DFT results

When a Ge_Pt center in Pt2Si3 (space group P63/mmc, hexagonal) (1 in 12) is calculated with HSE06, the mean density of states in a window of roughly ±0.4 eV centred on E_F is 0.215 states/eV per atom.